HSE06 run on Sn4CGe3 (space group #156) finished: enthalpy of formation = 0.48 eV/atom
SevenNet-l3i5 (machine-learned potential) run on Zr3Co4Ge4 (space group #71) finished: enthalpy of formation = -0.65 eV/atom